compound; symmetry; method; result
defect chalcopyrite ZnGa2S4; I-4; AMSET without the carriers' screening of phonons (r2SCAN's bands fitted to HSE06's, with spin-orbit coupling); "ratio of POP to total scattering rate for holes in the pristine crystal at T = 600 K 93 %; ratio of the maximum p-type power factor along the best axis to the worst-axis power factor at the same carrier concentration (AMSET, 600 K) 1.2; p-type PF_max (AMSET, best axis, 600 K) 16.9 μW/(cm K²); σ (p = 10¹⁹ cm⁻³, 600 K, AMSET) 9 S/cm; hole drift mobility μ computed using AMSET at a carrier density of 10¹⁹ cm⁻³ and 600 K 6 cm²/(V s)"
Y3Ni6Ga2; Im-3m, #229; anisotropic Eliashberg theory in r2SCAN; anisotropic Eliashberg T_c (r2SCAN) 0.4 K